Calculated properties

With HSE06-D3(BJ)//r²SCAN+rVV10, we obtain for the reaction O-WCl5* + H2O → O-WCl4(OH)* + HCl (co-reactant's ligand exchange; following O-H* + WCl6 → O-WCl5* + HCl; the grafted W is bonded to one O of the surface) on α-cristobalite SiO2(101) with 4.9 single silanols per nm² (1.63 nm² cell) (remark: not checked against measurements) an E(pre-reaction complex) − E(surface) − E(gas-phase reactant) of -0.77 eV, a reaction energy from separated reactants to separated products of -0.11 eV, a reaction energy from separated reactants to separated products at the most favorable site found of -0.18 eV, a pre-desorption reaction energy E_rxn (vs. separated reactants) of -0.43 eV and a volatile by-product desorption energy of 0.33 eV. Calculations on Ge at the coincidence interface of Mo(110) with Ta-terminated WC-type TaN(0001) (one solute atom per 1.05 nm², matched at 15:14 surface cells, rotated by 0.4°, TaN strained by 1.4% and -0.7%) with RPBE (remark: not checked against measurements; an idealized interface, with no sites tried inside the TaN) yield a ΔE_seg for the most stable segregation site, bulk Mo substitutional reference (negative = attractive) of -0.41 eV. With HSE06 hybrid DFT, we obtain for the V_O–Ga_Zr center in monoclinic ZrO2 (most stable geometry for each charge state) (remark: the supercell may bias an open shell's anisotropy; not checked against measurements) a minimum principal component of the elastic dipole tensor, charge state +2, Fermi level at the valence band maximum (positive for expansion) of -9.3 eV, a second-largest principal value of the elastic dipole tensor Pij at q = +2 with the Fermi level at the valence band edge (positive sign for expansion) of -1.8 eV and a maximum eigenvalue of the elastic dipole tensor Pij for q = +2 and EF = E_VBM (positive = expansive) of 4.2 eV. Calculations on a single Co adatom on a coherently strained Nb bilayer on a substrate of Ta(110) with RPBE (remark: the same calculation in r2SCAN+rVV10 missed its lab check on metal adatoms; functionals disagree on its spin; the added element's arrangement is assumed) yield an adatom adsorption energy, E_ads = E(slab+atom) − E(slab) − E(atom) of -3.876 eV. Calculations on phosphorus hopping between interstitial positions in Ti2N (space group #136) (P substitutional on a N site by kick-out in the ground state, highest saddle of [001] migration, P coordinated by 6 Ti + 2 N) with r2SCAN meta-GGA yield a QTAIM atomic charge q(P) of -1.54 e and a V_Bader(P) of 17.6 Å3. With rev-vdW-DF2, we obtain for the band of the symmetric N-C stretch of CH2 bonded to C and N (mixed with the N-Si stretch of SiH2 bonded to N and O; rock of CH3 bonded to C; the lower in wavenumber of 2 such; one mode per cell) at the reacting site before the step O-SiH2(NEt2)* + H2O → O-SiH2(OH)* + HNEt2 (earlier: SiH2(NEt2)2 binds at O-H and loses NEt2 as HNEt2) on amorphous InGaZnO4 with 6.9 OH per nm² (1.2 nm² cell) (remark: one small patch, and a learned potential made the glass) an avg. bond length (stretching bonds) of 1.478 Å. With HSE06 hybrid DFT, we obtain for Fe_i in Si2CN4 (space group #41) (remark: a lower state may be missing; less sure for a partly filled d or f shell; a charge may not be stable; the carriers may be the host's own; the host's gap may be too narrow; this method missed its lab check) a charge-state transition level (−3/−2) referenced to the VBM of 5.62 eV and a charge-state transition level (−3/−2) under the CBM of 0.16 eV. Calculations on Si_B in hexagonal BN (total magnetic moment 0 μB for q = +1 and 1 μB for q = 0) with HISS + one-dimensional multiphonon theory with HSE06 coupling (remark: one vibration describes it poorly; from an extrapolated curve; near or past the s-wave limit, so it only shows fast capture; such values missed their lab check badly, and real capture can be far faster) yield a direct NMP electron capture cross section, 300 K, charge state +1 of 2.3e-13 cm². With transition-state theory on PBEsol with r²SCAN+rVV10's prefactor, we obtain for a single Cu adatom on Cu(110) under 3% biaxial compressive strain (remark: not checked against measurements; the prefactor is assumed, and may be tenfold off) a surface exchange rate per path for the adatom at 25 °C of 1.7e+08 s⁻¹, a surface exchange rate per path for the adatom at 100 °C of 1.3e+09 s⁻¹, a surface exchange rate per path for the adatom at 250 °C of 1.3e+10 s⁻¹ and a surface exchange rate per path for the adatom at 400 °C of 4.7e+10 s⁻¹. With r2SCAN meta-GGA, we obtain for an H atom (neighbours Zn at 1.62 Å (which has 3 O), In at 2.09 Å (5 O); nearest O at 2.58 and 2.62 Å) at an O vacancy holding one H (charge -1; as H on metal; the missing O was bonded to 3 In and 1 Zn; nearest metals In at 2.0 Å, In at 2.0 Å, Zn at 2.3 Å, In at 2.5 Å and In at 3.7 Å) in amorphous 5:1:3 indium-gallium-zinc oxide (remark: such values missed their lab check, which had only other elements; a learned potential made the glass; it may ionize in a larger cell; metals trap two of the electrons, and in HSE06 such forms are almost never as stable as charge +1) a ²H QCC (C_Q) of 0.044 MHz and a quadrupolar asymmetry of 0.50. With G0W0@ωB97X-D3(BJ)//ωB97X-D3(BJ), we obtain for gaseous SiHBrI (name: bromoiodosilyl radical) (remark: not checked against measurements) a vertical ionization energy from occupied level 7 (counted from the HOMO, degenerate levels as one) of 12.6 eV, a vertical ionization energy from occupied level 8 (counted from the HOMO, degenerate levels as one) of 13.2 eV, a vertical ionization energy from occupied level 9 (counted from the HOMO, degenerate levels as one) of 13.6 eV, a vertical ionization energy from occupied level 10 (counted from the HOMO, degenerate levels as one) of 16.8 eV, a vertical ionization energy from occupied level 11 (counted from the HOMO, degenerate levels as one) of 17.4 eV and a vertical ionization energy from occupied level 12 (counted from the HOMO, degenerate levels as one) of 21.7 eV. With RPBE, we obtain for a single Mg adatom at a triangular-microfacet step edge (B step) on the (0001) face of Ti (remark: the same calculation in r2SCAN+rVV10 missed its lab check on barriers) a diffusion barrier for hops on the terrace above the step of 0.078 eV, an edge-diffusion activation barrier at the lower step edge (hop mechanism) of 0.098 eV, an energy barrier for an adatom at the upper step edge to hop down to the lower terrace of 0.714 eV, an ESB for a descending hop (descent transition state relative to terrace transition state) of 0.619 eV, a downhill exchange barrier at the step, from the upper edge of 0.616 eV and an Ehrlich–Schwoebel barrier for exchange (step-descent saddle energy minus terrace saddle energy) of 0.521 eV. With ωB97X-D3(BJ), we obtain for the reactant complex of the gas-phase ligand exchange Al(CH3CH(CH3)O)(CH3)2 + In(CH3)3 → Al(CH3)3 + In(CH3CH(CH3)O)(CH3)2 (S = 0) a S − ΣS(free reactants) at 298 K, 1 bar of -219.7 J/(mol K), an Al–In bond length (additional bond between the reactants) of 2.71 Å, a Mayer bond index of the additional Al–In bond joining the two reactants of 0.18, a C–In bond length (additional bond between the reactants) of 2.40 Å, a Mayer bond index of the additional C–In bond joining the two reactants of 0.42 and a Hirshfeld charge of the first reactant fragment of -0.12 e. With r²SCAN + a Boltzmann size-effect model, we obtain for CaAg2 (space group #74) (no grain boundaries, completely diffuse surface scattering, orientation average) (remark: not checked against measurements; its bulk resistivity comes from a calculation that missed its lab check) a thin-film resistivity at 295 K and 5 nm thickness of 22.5 μΩ cm, a thin-film resistivity at 295 K and 10 nm thickness of 15.6 μΩ cm, a thin-film resistivity at 295 K and 20 nm thickness of 11.8 μΩ cm and a thin-film resistivity at 295 K and 50 nm thickness of 9.37 μΩ cm. With r²SCAN with a full core hole, we obtain for an O atom (neighbours Zn at 1.87 Å (which has 3 O), Zn at 2.06 Å (4 O), In at 2.23 Å (5 O), In at 2.30 Å (5 O); 3.11 Å from the defect) at an O vacancy (charge +2; the missing O was bonded to 2 In and 2 Zn; nearest metals Zn at 2.3 Å, In at 2.3 Å, In at 2.4 Å, Zn at 2.9 Å and Zn at 3.2 Å) in amorphous 1:1:2 indium-gallium-zinc oxide (remark: such values missed their lab check; a learned potential made the glass; includes a lasting rearrangement of the glass) an oxygen K-edge absorption threshold shift ΔE relative to the same atom in the absence of the defect of 0.08 eV and a ΔE_centroid (O K-edge XAS, relative to the same atom without the defect) of -0.23 eV. Calculations on the recoil ejection of HfF4 from the surface of initially bare monoclinic HfO2(-111), then modified (O replaced by 2 F: 5.3 per nm²) (kick along the outward normal to the group HfF4 as a whole with ligands that it shared with its neighbours, which has 3 Hf-O, 1 Hf-F and 4 F-Hf bonds to the surface and whose Hf lies 1.86 Å below the highest atom, 1.31 nm² cell at 0 K, one trajectory after a recoil of 15.76 eV, the departing fragment being the kicked atoms with any ligands that hung on them, less any that have broken away) with r²SCAN molecular dynamics (remark: may be off, as the trajectory didn't conserve energy well) yield a kinetic energy associated with the fragment's normal velocity at 153.32 fs of 2.90 eV, a kinetic energy associated with the fragment's normal velocity at 189.13 fs of 2.23 eV, a kinetic energy associated with the fragment's normal velocity at 228.13 fs of 1.73 eV and a kinetic energy associated with the fragment's normal velocity at 272.27 fs of 1.52 eV. Calculations on the gas-phase ion-pair formation e⁻ + Se(SMe)2 → Se(SMe)⁻ + SMe⁺ (rearranged) + e⁻ with PBE0-D3(BJ)//ωB97X-D3(BJ) (remark: not checked against measurements) yield a thermochemical threshold at 0 K of 8.40 eV. With DD-RSH-CAM, we obtain for Mn_Li in ferroelectric LiNbO3 (remark: less sure for a partly filled d or f shell; an unsure finite-size correction; a charge may not be stable; the carriers may be the host's own; this method missed its lab check) a charge-state transition level (+5/+6) referenced to the VBM of 1.28 eV and a charge-state transition level (+5/+6) under the CBM of 4.91 eV. With ωB97X-D3(BJ), we obtain for gaseous PtCpI3 a μ_tot of 7.40 D. Calculations on the reaction Hf* + 4 F* + 3 Hdmae(g) → Hf vacancy + HfF(dmae)3(g) + 3 HF(g) (dmae = 2-dimethylaminoethoxide) at a top Hf atom (originally bonded to 6 F) on HfF4 surface with (100) orientation (surface area of 1.52 nm² per cell) with RPBE//r²SCAN+rVV10 (remark: r2SCAN+rVV10 missed its lab check on which materials etch) yield an overall ΔE per removed atom of 2.42 eV. Calculations on Ru_4 on single-layer MoTe2 (most stable configuration found, no reaction with the surface) with r²SCAN+rVV10 (remark: this method missed its lab check; rests on an intact structure that is metastable against reacting with the surface) yield an excess energy per atom relative to the bulk metal of 2.89 eV, a per-atom atomization energy of the supported cluster, to free atoms and the bare surface of 3.78 eV and a ΔE of fission into supported clusters of size 2 and 2 of 3.43 eV. With LAK on r²SCAN geometries, we obtain for an O atom (neighbours Zn at 2.06 Å (which has 3 O), In at 2.12 Å (5 O), In at 2.17 Å (5 O), In at 2.33 Å (6 O); 2.72 Å from the defect) at an O vacancy (charge 0; the missing O was bonded to 1 In and 3 Zn; nearest metals Zn at 1.6 Å, Zn at 1.8 Å, Zn at 1.8 Å, In at 2.6 Å and Zn at 3.1 Å) in amorphous In-Zn mixed oxide with a molar In-to-Zn ratio of 1:3 (remark: such values missed their lab check; a learned potential made the glass) a C_Q (e²qQ/h) of ¹⁷O of -3.55 MHz and a quadrupolar asymmetry of 0.45. With rev-vdW-DF2, we obtain for the band of the bend of SiH bonded to three Si (4 modes per cell) beside the reacting site before the step Ge2H6(g) → GeH3* + GeH3* (at two bonded surface atoms (bare Si and bare Ge)) on H-terminated Si(110) (apart from the reaction site) (in-plane cell area of 1.3 nm²) an intensity-weighted ⟨ν̃_harm⟩ of 603 cm-1. Calculations on Ru_Zr in Pb2ZrTiO6 (space group #160) with HSE06 hybrid DFT (remark: less sure for a partly filled d or f shell; the host's gap is unsure) yield a charge-state transition level (0/+1) referenced to the VBM of 1.55 eV, a charge-state transition level (0/+1) under the CBM of 2.37 eV, a charge-state transition level (−1/0) referenced to the VBM of 2.05 eV, a charge-state transition level (−1/0) under the CBM of 1.86 eV, a charge-state transition level (−2/−1) referenced to the VBM of 2.35 eV and a charge-state transition level (−2/−1) under the CBM of 1.57 eV. With r²SCAN-D4/SMD//B3LYP-D4, we obtain for splitting of Si(CH3)(OH)2–OSi(OH)3 (a cluster mimicking low-k organosilica) at the Si–O bond by H3PO4 and H3O⁺ acting together in water (reactants plus 3 explicit H2O, preformed etchant complex conc. 1 M, associative mechanism) (remark: this method missed its lab check; the change with temperature is unreliable) a decadic logarithm of the Eyring–Polanyi rate per bond in s⁻¹ at 80 °C with the pre-formed etchant complex at 1 mol dm⁻³ of -0.8 and a decadic logarithm of the Eyring–Polanyi rate per bond in s⁻¹ at 160 °C with the pre-formed etchant complex at 1 mol dm⁻³ of -0.3. With RPBE//r²SCAN+rVV10, we obtain for the reaction O-H* + Al2Cl6 → O-Al2Cl5* + HCl (first ligand exchange) on hydroxylated α-Al2O3(0001), with 15.3 bridging OH per nm² (in-plane supercell area of 1.37 nm²) (remark: not checked against measurements; a bond of the adsorbed molecule has already changed) an E(pre-reaction complex) − E(surface) − E(gas-phase reactant) of -1.31 eV. Calculations on Gd_Si in 4H-SiC (4H structure, k site of the Si sublattice, defect charge -1) with PBEsol (partly with r²SCAN force constants) + T-matrix (remark: not checked against measurements; the defect's scattering is probably a little low; a charged defect's resonance can depend on the cell's size; from a small supercell, whose images affect the defect strongly) yield a f_res,min from the phonon scattering phase shifts, sharp or broad resonance of 2.9 THz. Calculations on SiHCl3 adsorbed on Si-terminated Mo3Si(110) precovered with 7.4 Br per nm² (1.35 nm² cell) with RPBE//rev-vdW-DF2 (remark: the same calculation in rev-vdW-DF2 missed its lab check on clean surfaces; it binds differently on the clean surface) yield a coverage-induced change in adsorption energy from the clean surface (positive if weaker) of 0.03 eV. Calculations on an adatom of Al on the Se face on free-standing monolayer WSSe (Janus 2H) with HSE06 hybrid DFT (remark: not checked against measurements) yield an E_form (neutral, fcc Al reference) of 2.79 eV. Calculations on the ionizing collision of an electron with a free GaCl2(NiPr2) molecule producing GaCl(NiPr2) + Cl⁺ + 2e with B2GP-PLYP-D3(BJ)//ωB97X-D3(BJ) (remark: not checked against measurements) yield a thermochemical threshold at 0 K of 17.22 eV. Calculations on the aqueous cleavage of the Ga-N bond of GaF2(H2O)-NHGa(OH)2(H2O) (a cluster model of GaN) by HCl (3 further explicit waters, etchant at 1 mol/L, its parts already together, a path on which the metal first binds the new group) with ωB97M-V/SMD//B3LYP-D4 (remark: this method missed its lab check; includes the metal's uptake of water; the metal may hold too few waters; forms with a further bridge, which can be much lower, were left out) yield a reactant complex (RC) electronic energy relative to infinitely separated reactants of -123.4 kJ mol⁻¹, an electronic energy change from the separated reactants to the first transition state (forming the Ga-Cl bond) of -100.0 kJ mol⁻¹, an electronic energy ΔE of the intact-bond intermediate with a new non-aqua ligand on the metal, measured from the isolated reactants of -117.5 kJ mol⁻¹, an electronic energy of the second transition state (Ga–N bond breaking with hydrogen transfer) with respect to the isolated reactants of -58.1 kJ mol⁻¹ and an electronic energy of the product complex relative to the isolated reactants of -124.9 kJ mol⁻¹. Calculations on an O atom (neighbours Zn at 1.96 Å (which has 4 O), In at 2.15 Å (5 O), In at 2.15 Å (4 O), Zn at 2.21 Å (5 O); 2.2 Å from the defect) at an O vacancy (charge +2; the missing O was bonded to 1 In and 3 Zn; nearest metals Zn at 2.0 Å, Zn at 2.1 Å, Zn at 2.5 Å, In at 2.8 Å and In at 2.9 Å) in amorphous In-Zn oxide (In:Zn = 1:2) with r²SCAN with a full core hole (remark: such values missed their lab check; a learned potential made the glass; includes a lasting rearrangement of the glass) yield an oxygen K-edge absorption threshold shift ΔE relative to the same atom in the absence of the defect of 0.33 eV and a ΔE_centroid (O K-edge XAS, relative to the same atom without the defect) of -0.16 eV.